Calculated properties

Q: What does GGA-PBEsol give for Ir2RhAl4 in R-3m?
A: The enthalpy of formation is -0.87 eV atom⁻¹.